Crystal & Space group & System & experiment & Functional & Remark & Calculated direct gap E$_g$,dir [eV] \\
\hline
hexagonal diamond Si & P6$_3$/mmc, No. 194 & - & Si (Fd-3m): smallest direct gap = 3.4 eV (298 K, at Γ) & HSE & - & 1.735 \\
tetragonal Pb$_2$HfTiO$_6$ & P4/mmm, No. 123 & - & - & HSE & - & 2.855 \\
trigonal CdSiN$_2$ & P3m1, No. 156 & - & - & B3LYP & - & 1.032 \\
Cd2ZnSSe2 & I-4m2 & - & - & GGA-PBE & - & 0.765 \\
orthorhombic HfO$_2$ & Pnma, No. 62 & - & HfO2 (phase not stated): smallest direct gap = 5.9 eV & GGA-PBE & - & 4.638 \\
Co3InSnS2 & R-3m & +2.25% shear strain between [11-20] and [0001] & - & GW (G₀W₀@PBE) & doubtful: the step to a band edge, which was taken from another method's bands, may not hold here & 0.642 \\
orthorhombic Na$_2$FeO$_3$ & Cmc2$_1$, No. 36 & - & - & GGA-PBEsol & - & 0.292 \\
trigonal In$_2$GaP$_3$ & P3m1, No. 156 & fixed In$_2$GaAs$_3$ cell & - & HSEsol & - & 0.679 \\
zinc-blende CdS & - & - & band gap = 2.4 eV (zincblende, 300 K, direct) & GGA-PBEsol & - & 0.968 \\
cubic AlF$_3$ & - & - & AlF3 (R-3c): band gap = 11.0 eV (approximate value) & PW91 & - & 8.583 \\
monoclinic Na$_2$H$_2$OS & Pm, No. 6 & +1.6% [001] uniaxial strain & - & HSE & - & 4.688 \\
KNaZn2F6 & Fm-3m & - & - & HSE06@PBE & - & 5.875 \\